Computed values

compound, case, functional, remark, result
P63mc phase of GaN incorporating 1.2×10²¹ Al atoms per cm³ in place of 2.78% of its Ga atoms, "periodically doped with neutral impurities, r2SCAN cell parameters from before doping, excluding SOC", LAK on r2SCAN geometries, not checked against measurements, impurity scattering potential for electrons (rms matrix element times cell volume) at q = 0.61 Å⁻¹ and 1.21 eV from the conduction band edge 19 eV Å³
"H-substituted cubic SrTiO3 (Pm-3m) ([H] = 2.1×10²¹ cm⁻³, 4.17% of O sites)", "periodically doped with neutral impurities, r2SCAN cell parameters from before doping, excluding SOC", LAK on r2SCAN geometries, not checked against measurements, impurity scattering potential for electrons (rms matrix element times cell volume) at q = 0.80 Å⁻¹ and 0.09 eV from the conduction band edge 4 eV Å³
α-Ga2O3 (R-3c) doped with Cl on 1.04% of the O sites (6.5×10²⁰ cm⁻³), "periodically doped with neutral impurities, r2SCAN cell parameters from before doping, excluding SOC", r2SCAN, not checked against measurements, impurity scattering potential for electrons (rms matrix element times cell volume) at q = 0.59 Å⁻¹ and 1.04 eV from the conduction band edge 29 eV Å³
"molybdenum-doped GeO2 in the rutile (P42/mnm) structure (Mo on 4.17% of Ge sites, 1.5×10²¹ Mo atoms per cm³)", "periodically doped with neutral impurities, r2SCAN cell parameters from before doping, excluding SOC", TASK on r2SCAN geometries, not checked against measurements, impurity scattering potential for electrons (rms matrix element times cell volume) at q = 0.73 Å⁻¹ and 1.54 eV from the conduction band edge 41 eV Å³
InSb (F-43m) at a substitutional Al doping level of 4.5×10²⁰ cm⁻³ (In-site dopant fraction x = 3.12%), "ordered neutral dopants, r2SCAN+rVV10 lattice parameters of the pristine host, spin-orbit coupling neglected", r2SCAN, not checked against measurements, impurity scattering potential for electrons (rms matrix element times cell volume) at q = 0.83 Å⁻¹ and 0.74 eV from the conduction band edge 32 eV Å³
BAs (F-43m) with 3.12% of the As atoms replaced by S (1.1×10²¹ cm⁻³), "periodically doped with neutral impurities, r2SCAN cell parameters from before doping, excluding SOC", TASK on r2SCAN geometries, not checked against measurements, impurity scattering potential for electrons (rms matrix element times cell volume) at q = 0.66 Å⁻¹ and 0.01 eV from the conduction band edge 28 eV Å³
hexagonal GaN (P63mc) in which Al substitutes for 1.39% of the Ga (dopant concentration 6.1×10²⁰ cm⁻³), "periodically doped with neutral impurities, r2SCAN cell parameters from before doping, excluding SOC", LAK on r2SCAN geometries, not checked against measurements, impurity scattering potential for electrons (rms matrix element times cell volume) at q = 0.40 Å⁻¹ and 0.65 eV from the conduction band edge 25 eV Å³
"Te-doped InAlP2 (P4̅m2), 6.25% Te_P, 1.4×10²¹ cm⁻³", "ordered alloy phase, periodic dopants in the neutral charge state, undoped r2SCAN lattice vectors, spin-orbit effects omitted", LAK on r2SCAN geometries, not checked against measurements, impurity scattering potential for electrons (rms matrix element times cell volume) at q = 1.11 Å⁻¹ and 0.14 eV from the conduction band edge 90 eV Å³
GaSb (F-43m) with Sn on 3.12% of the Ga sites (5.5×10²⁰ cm⁻³), "periodic array of neutral dopants, at the undoped r2SCAN+rVV10 lattice, no spin-orbit coupling", TASK on r2SCAN geometries, not checked against measurements, impurity scattering potential for electrons (rms matrix element times cell volume) at q = 0.89 Å⁻¹ and 0.14 eV from the conduction band edge 46 eV Å³
"wz-CdS (P6_3mc) with 2.78% Cl substitution on the S sublattice, 5.5×10²⁰ cm⁻³", "ordered neutral dopants, r2SCAN+rVV10 lattice parameters of the pristine host, spin-orbit coupling neglected", TASK on r2SCAN geometries, not checked against measurements, impurity scattering potential for electrons (rms matrix element times cell volume) at q = 0.47 Å⁻¹ and 0.85 eV from the conduction band edge 74 eV Å³
GaP (F-43m) with 6.25% of the P atoms replaced by Te (1.5×10²¹ cm⁻³), "periodically doped with neutral impurities, r2SCAN cell parameters from before doping, excluding SOC", r2SCAN, not checked against measurements, impurity scattering potential for electrons (rms matrix element times cell volume) at q = 1.15 Å⁻¹ and 0.03 eV from the conduction band edge 93 eV Å³
Fd-3m diamond containing 1.4×10²¹ cm⁻³ of substitutional Bi (0.781% of all C sites), "periodically doped with neutral impurities, r2SCAN cell parameters from before doping, excluding SOC", TASK on r2SCAN geometries, not checked against measurements; its carriers are neither clearly free nor bound, impurity scattering potential for electrons (rms matrix element times cell volume) at q = 0.88 Å⁻¹ and 0.00 eV from the conduction band edge 13 eV Å³
oxygen-doped 2H-WSe2 (P63/mmc) at a doping concentration of 2.0×10²¹ cm⁻³ (6.25% of Se sites), "layered bulk crystal, periodic neutral dopants, pristine r2SCAN+rVV10 cell, no SOC", LAK on r2SCAN+rVV10 geometries, not checked against measurements, impurity scattering potential for electrons (rms matrix element times cell volume) at q = 1.10 Å⁻¹ and 0.03 eV from the conduction band edge 25 eV Å³
ZnO (P63mc) with P on 1.39% of the Zn sites (5.9×10²⁰ cm⁻³), "periodic array of neutral dopants, at the undoped r2SCAN lattice, site symmetry 3m, no spin-orbit coupling", TASK on r2SCAN geometries, not checked against measurements, impurity scattering potential for electrons (rms matrix element times cell volume) at q = 0.40 Å⁻¹ and 0.54 eV from the conduction band edge 190 eV Å³
"cerium-doped GeO2 in the rutile (P42/mnm) structure (Ce on 6.25% of Ge sites, 2.2×10²¹ Ce atoms per cm³)", "neutral dopants in periodic images, cell of undoped host at r2SCAN, D2h, no SOC", TASK on r2SCAN geometries, "not checked against measurements; another form is close in energy, and other methods may prefer it", impurity scattering potential for electrons (rms matrix element times cell volume) at q = 0.90 Å⁻¹ and 1.89 eV from the conduction band edge 8 eV Å³
α-Ga2O3 (R-3c) doped with Zr on 1.56% of the Ga sites (6.5×10²⁰ cm⁻³), "periodically doped with neutral impurities, r2SCAN cell parameters from before doping, excluding SOC", LAK on r2SCAN geometries, not checked against measurements, impurity scattering potential for electrons (rms matrix element times cell volume) at q = 0.59 Å⁻¹ and 1.04 eV from the conduction band edge 25 eV Å³